Simulation summary

With DFT (PBE), we obtain for CGe3 (space group P-6m2) (remark: doubtful) a DOS near E_F (about ±0.2 eV) of 0.256 states/eV per atom.
Calculations on a (100)-oriented Cu2Sb2Sr surface (space group P4/nmm) (6.8 Å film) with DFT (PBEsol) yield a DOS near E_F (about ±0.2 eV) of 0.417 states/eV per atom.
With DFT (PBE), we obtain for a slab model of the (110) surface of AlNi (about 14 Å thick) a DOS near E_F (about ±0.2 eV) of 0.497 states/eV per atom.
With DFT (PBE), we obtain for a (100)-oriented NNbTa surface (space group P4/nmm) (4.7 Å film) a DOS near E_F (about ±0.2 eV) of 0.784 states/eV per atom.